Calculated properties

PdIn [Pm-3m], Pd-site Mo, 1 in 16 / HSE06 / substitution energy 2.53 eV
LiBC [P6_3/mmc], B-site Ge, 1 in 18 / LDA (remark: doubtful: it includes the strain energy of another functional's geometry) / substitution energy 3.97 eV
CuInBrI3 [P1], In-site Ga, 1 in 5 / PBEsol / substitution energy -0.05 eV
delafossite PdCoO2 [R-3m], Co-site Au, 1 in 7 / optB88-vdW (remark: doubtful: it includes the strain energy of another functional's geometry) / substitution energy 5.44 eV
Pb3O4 [Pbam], O-site Br (3-fold site), 1 in 16 / SevenNet-l3i5 (machine-learned potential) / substitution energy 1.26 eV
Sc5Pt4Sn [P4/mmm], Sc-site Hf (site 3 of 3), 1 in 20 / OFR2 (remark: doubtful: it includes the strain energy of another functional's geometry) / substitution energy 0.71 eV
SnGe3Si2N8 [R-3m], Ga substituting for Si, 1 in 4 / PBEsol / substitution energy 2.37 eV
Ga8N5P3 [P3m1], N-site As (site 1 of 5), 1 in 15 / r2SCAN+D4 / substitution energy 0.54 eV
LaTaO4 [Cmc21], Cu substituting for Ta, 1 in 4 / HSE06 / substitution energy 13.64 eV
BaScAuTe3 [Cmcm], Te-site S (3-fold site), 1 in 18 / HSE06 / substitution energy -0.42 eV
MgAl2O4 [Cmcm], Cd substituting for Mg, 1 in 6 / r2SCAN / substitution energy 4.17 eV
TaSi2 [P3_112], Ta-site Ge, 1 in 9 / HSE06 (remark: doubtful: it includes the strain energy of another functional's geometry) / substitution energy 5.08 eV